formula  symmetry  theory  result
YFe2Co3  P6/mmm  r²SCAN  ferromagnetic stabilization energy at fixed geometry 161.7 meV per magnetic atom; shift in FM stabilisation energy relative to antiparallel order for each 1% of volume expansion -0.67 meV per magnetic atom; ratio of local moment magnitudes in the ferromagnetic state to those in the antiferromagnetic state 1.06
NaCoF3  R3c  r2SCAN+U  ferromagnetic stabilization energy at fixed geometry -28.7 meV per magnetic atom; shift in FM stabilisation energy relative to antiparallel order for each 1% of volume expansion 0.53 meV per magnetic atom; volume expansion with ferromagnetically aligned spins relative to antiferromagnetically aligned spins 0.18 %; ratio of local moment magnitudes in the ferromagnetic state to those in the antiferromagnetic state 1.01
thiospinel CoRh$_{2}$S$_{4}$  -  r²SCAN  ferromagnetic stabilization energy at fixed geometry -107.7 meV per magnetic atom; shift in FM stabilisation energy relative to antiparallel order for each 1% of volume expansion 8.71 meV per magnetic atom; volume expansion with ferromagnetically aligned spins relative to antiferromagnetically aligned spins 1.02 %; ratio of local moment magnitudes in the ferromagnetic state to those in the antiferromagnetic state 1.14
Nb$_{2}$Co$_{4}$InGa  #166  r²SCAN  ferromagnetic stabilization energy at fixed geometry 107.3 meV per magnetic atom; shift in FM stabilisation energy relative to antiparallel order for each 1% of volume expansion -3.48 meV per magnetic atom; volume expansion with ferromagnetically aligned spins relative to antiferromagnetically aligned spins -1.06 %; ratio of local moment magnitudes in the ferromagnetic state to those in the antiferromagnetic state 0.91